compound  symmetry  case  method  calculated bandgap [eV]
orthorhombic Ba4AsSe2  Cmcm, No. 63  (110) surface, 8.7 Å thick film  GGA-PBEsol  0.00
BaAg2Zn2  I4/mmm  (100) surface, 7.1 Å film  HSE06  0.00